Computed values

1. [Fe(C₃H₄N₂)₂(H₂O)₄]2+ in water, octahedral, quintet, ligand bound by 2 ring N, protonated at ring N ×2; ligand, in any protonation state: pyrazole: ωB97M-V/SMD//B3LYP-D4 with no outer waters intrinsic atomic orbital charge on Fe 1.41 e, mean intrinsic atomic orbital charge per pyrazole ligand 0.12 e, mean intrinsic atomic orbital charge per water ligand 0.09 e, intrinsic atomic orbital charge on the most positive H 0.435 e, spin population on Fe 3.79